Calculated properties

Compound	Space group	Functional	Shortest distance from Al to its first shell of neighbours [Å]	Longest distance from Al to its first shell of neighbours [Å]
Ga3AlN3P	Cm	PBEsol	1.940	1.951
Ga2AlSbAs2	Cm	r2SCAN	2.459	2.664